Crystal, Space group, Case, Theory, Lowest zone-center optical phonon frequency (negative if imaginary) [cm⁻¹]
β-InSe, P63/mmc, "+1.5% biaxial strain in the (0001) plane, other dimensions held", PBE+D3(BJ), 16.48
MoTe2, -, "sheet, +2.4% biaxial strain in its plane", PET-OMat-S (machine-learned potential), 112.6
Fe5CoPtCu, P4/mmm, -, SevenNet-0 (machine-learned potential), 77.85
RhNiAl2, C2/m, -, PET-OMat-S (machine-learned potential), 144.2